Calculations on nitrogen diffusing interstitially in tetragonal ZrSiO4 [I41/amd] (path: the lowest for long-range travel, charge +3) with DFT-r2SCAN (remark: not checked against measurements) yield a minimum eigenvalue of ΔPij = Pij(saddle) − ⟨Pij(ground state)⟩, averaged over orientations, P being the elastic dipole tensor (positive for expansion) of -2.3 eV, a middle eigenvalue of ΔP = P_saddle − ⟨P_ground state⟩, with ⟨ ⟩ the average over orientations (positive for lattice expansion) of 5.2 eV and a maximum eigenvalue of the elastic dipole difference P_saddle − ⟨Pgs⟩, with ⟨ ⟩ the average over orientations (positive = expansive) of 7.8 eV.
Calculations on Ru migration by the interstitial mechanism in HfSiO4 [I41/amd] (path: the lowest for long-range travel along one line, charge +1) with DFT-HSE06 (remark: a change of spin could lower the barrier; the supercell may bias an open shell's anisotropy; not checked against measurements) yield a minimum eigenvalue of ΔPij = Pij(saddle) − ⟨Pij(ground state)⟩, averaged over orientations, P being the elastic dipole tensor (positive for expansion) of -1.9 eV, a middle eigenvalue of ΔP = P_saddle − ⟨P_ground state⟩, with ⟨ ⟩ the average over orientations (positive for lattice expansion) of 4.0 eV and a maximum eigenvalue of the elastic dipole difference P_saddle − ⟨Pgs⟩, with ⟨ ⟩ the average over orientations (positive = expansive) of 5.0 eV.
With DFT-PBEsol, we obtain for carbon diffusing interstitially in zinc-blende InP [F-43m] (path: the lowest for long-range travel, charge +2) (remark: a rival form or path lies close; the same calculation in r2SCAN missed its lab check) a minimum eigenvalue of ΔPij = Pij(saddle) − ⟨Pij(ground state)⟩, averaged over orientations, P being the elastic dipole tensor (positive for expansion) of -6.2 eV, a middle eigenvalue of ΔP = P_saddle − ⟨P_ground state⟩, with ⟨ ⟩ the average over orientations (positive for lattice expansion) of 0.7 eV and a maximum eigenvalue of the elastic dipole difference P_saddle − ⟨Pgs⟩, with ⟨ ⟩ the average over orientations (positive = expansive) of 4.8 eV.
With DFT-PBEsol, we obtain for chlorine diffusing interstitially in sphalerite (ZnS) (path: the lowest for long-range travel, charge +1) (remark: a rival form or path lies close; not checked against measurements) a minimum eigenvalue of ΔPij = Pij(saddle) − ⟨Pij(ground state)⟩, averaged over orientations, P being the elastic dipole tensor (positive for expansion) of -1.8 eV, a middle eigenvalue of ΔP = P_saddle − ⟨P_ground state⟩, with ⟨ ⟩ the average over orientations (positive for lattice expansion) of -1.4 eV and a maximum eigenvalue of the elastic dipole difference P_saddle − ⟨Pgs⟩, with ⟨ ⟩ the average over orientations (positive = expansive) of 2.4 eV.
With DFT-PBEsol, we obtain for iron diffusing interstitially in theta-Al2O3 [C2/m] (path: the lowest for long-range travel along one line, charge +1) (remark: the supercell may bias an open shell's anisotropy; not checked against measurements) a minimum eigenvalue of ΔPij = Pij(saddle) − ⟨Pij(ground state)⟩, averaged over orientations, P being the elastic dipole tensor (positive for expansion) of -4.3 eV, a middle eigenvalue of ΔP = P_saddle − ⟨P_ground state⟩, with ⟨ ⟩ the average over orientations (positive for lattice expansion) of 1.4 eV and a maximum eigenvalue of the elastic dipole difference P_saddle − ⟨Pgs⟩, with ⟨ ⟩ the average over orientations (positive = expansive) of 4.0 eV.
Calculations on aluminum diffusing interstitially in bixbyite Sc2O3 (path: the lowest for long-range travel, charge +3) with DFT-HSE06 (remark: a rival form or path lies close; not checked against measurements) yield a minimum eigenvalue of ΔPij = Pij(saddle) − ⟨Pij(ground state)⟩, averaged over orientations, P being the elastic dipole tensor (positive for expansion) of -11.4 eV, a middle eigenvalue of ΔP = P_saddle − ⟨P_ground state⟩, with ⟨ ⟩ the average over orientations (positive for lattice expansion) of 0.3 eV and a maximum eigenvalue of the elastic dipole difference P_saddle − ⟨Pgs⟩, with ⟨ ⟩ the average over orientations (positive = expansive) of 3.0 eV.
With DFT-r2SCAN, we obtain for helium diffusing interstitially in theta-TaN (path: the lowest for long-range travel along one line) (remark: a doubtful electronic state; not checked against measurements) a minimum eigenvalue of ΔPij = Pij(saddle) − ⟨Pij(ground state)⟩, averaged over orientations, P being the elastic dipole tensor (positive for expansion) of -3.0 eV, a middle eigenvalue of ΔP = P_saddle − ⟨P_ground state⟩, with ⟨ ⟩ the average over orientations (positive for lattice expansion) of 1.7 eV and a maximum eigenvalue of the elastic dipole difference P_saddle − ⟨Pgs⟩, with ⟨ ⟩ the average over orientations (positive = expansive) of 1.7 eV.
Calculations on Cr migration by the interstitial mechanism in HfO2 [Pca21] (path: the lowest for long-range travel along one line, charge 0) with DFT-PBEsol (remark: a change of spin could lower the barrier; the supercell may bias an open shell's anisotropy; not checked against measurements) yield a minimum eigenvalue of ΔPij = Pij(saddle) − ⟨Pij(ground state)⟩, averaged over orientations, P being the elastic dipole tensor (positive for expansion) of -2.7 eV, a middle eigenvalue of ΔP = P_saddle − ⟨P_ground state⟩, with ⟨ ⟩ the average over orientations (positive for lattice expansion) of 5.9 eV and a maximum eigenvalue of the elastic dipole difference P_saddle − ⟨Pgs⟩, with ⟨ ⟩ the average over orientations (positive = expansive) of 16.2 eV.
Calculations on Ag migration by the interstitial mechanism in α-quartz GeO2 [P3121] (path: the lowest for long-range travel along one line, charge +1) with DFT-HSE06 (remark: not checked against measurements) yield a minimum eigenvalue of ΔPij = Pij(saddle) − ⟨Pij(ground state)⟩, averaged over orientations, P being the elastic dipole tensor (positive for expansion) of -2.5 eV, a middle eigenvalue of ΔP = P_saddle − ⟨P_ground state⟩, with ⟨ ⟩ the average over orientations (positive for lattice expansion) of 0.6 eV and a maximum eigenvalue of the elastic dipole difference P_saddle − ⟨Pgs⟩, with ⟨ ⟩ the average over orientations (positive = expansive) of 4.4 eV.
Calculations on Mg migration by the vacancy mechanism in CaF2 [Fm-3m] (path: the lowest for long-range travel, on Ca's site, paired with a vacancy of Ca, charge -2) with DD-r²SCAN (remark: not checked against measurements) yield a minimum eigenvalue of ΔPij = Pij(saddle) − ⟨Pij(ground state)⟩, averaged over orientations, P being the elastic dipole tensor (positive for expansion) of -2.5 eV, a middle eigenvalue of ΔP = P_saddle − ⟨P_ground state⟩, with ⟨ ⟩ the average over orientations (positive for lattice expansion) of 8.5 eV and a maximum eigenvalue of the elastic dipole difference P_saddle − ⟨Pgs⟩, with ⟨ ⟩ the average over orientations (positive = expansive) of 14.9 eV.
With DFT-HSE06, we obtain for S migration by the interstitial mechanism in MgO [Fm-3m] (path: the lowest for long-range travel within one plane, charge +2) (remark: a rival form or path lies close; not checked against measurements) a minimum eigenvalue of ΔPij = Pij(saddle) − ⟨Pij(ground state)⟩, averaged over orientations, P being the elastic dipole tensor (positive for expansion) of -17.5 eV, a middle eigenvalue of ΔP = P_saddle − ⟨P_ground state⟩, with ⟨ ⟩ the average over orientations (positive for lattice expansion) of -1.0 eV and a maximum eigenvalue of the elastic dipole difference P_saddle − ⟨Pgs⟩, with ⟨ ⟩ the average over orientations (positive = expansive) of 10.1 eV.
With DFT-PBEsol, we obtain for nickel diffusing interstitially in bixbyite Y2O3 (path: the lowest for long-range travel, charge 0) (remark: not checked against measurements) a minimum eigenvalue of ΔPij = Pij(saddle) − ⟨Pij(ground state)⟩, averaged over orientations, P being the elastic dipole tensor (positive for expansion) of -7.7 eV, a middle eigenvalue of ΔP = P_saddle − ⟨P_ground state⟩, with ⟨ ⟩ the average over orientations (positive for lattice expansion) of -3.0 eV and a maximum eigenvalue of the elastic dipole difference P_saddle − ⟨Pgs⟩, with ⟨ ⟩ the average over orientations (positive = expansive) of 0.9 eV.
With DFT-PBEsol, we obtain for ruthenium diffusing interstitially in zinc-blende BAs (path: the lowest for long-range travel, charge 0) (remark: not checked against measurements) a minimum eigenvalue of ΔPij = Pij(saddle) − ⟨Pij(ground state)⟩, averaged over orientations, P being the elastic dipole tensor (positive for expansion) of -2.6 eV, a middle eigenvalue of ΔP = P_saddle − ⟨P_ground state⟩, with ⟨ ⟩ the average over orientations (positive for lattice expansion) of 5.2 eV and a maximum eigenvalue of the elastic dipole difference P_saddle − ⟨Pgs⟩, with ⟨ ⟩ the average over orientations (positive = expansive) of 10.8 eV.
Calculations on gold diffusing interstitially in cubic BN [F-43m] (path: the lowest for long-range travel, charge -1) with DFT-HSE06 (remark: not checked against measurements) yield a minimum eigenvalue of ΔPij = Pij(saddle) − ⟨Pij(ground state)⟩, averaged over orientations, P being the elastic dipole tensor (positive for expansion) of -11.6 eV, a middle eigenvalue of ΔP = P_saddle − ⟨P_ground state⟩, with ⟨ ⟩ the average over orientations (positive for lattice expansion) of 2.5 eV and a maximum eigenvalue of the elastic dipole difference P_saddle − ⟨Pgs⟩, with ⟨ ⟩ the average over orientations (positive = expansive) of 27.0 eV.
Calculations on V migration by the vacancy mechanism in hcp Co [P63/mmc] (path: the lowest for long-range travel, on Co's site, paired with a vacancy of Co) with RPBE (remark: a rival form or path lies close; this method missed its lab check) yield a minimum eigenvalue of ΔPij = Pij(saddle) − ⟨Pij(ground state)⟩, averaged over orientations, P being the elastic dipole tensor (positive for expansion) of -1.5 eV, a middle eigenvalue of ΔP = P_saddle − ⟨P_ground state⟩, with ⟨ ⟩ the average over orientations (positive for lattice expansion) of 2.9 eV and a maximum eigenvalue of the elastic dipole difference P_saddle − ⟨Pgs⟩, with ⟨ ⟩ the average over orientations (positive = expansive) of 6.1 eV.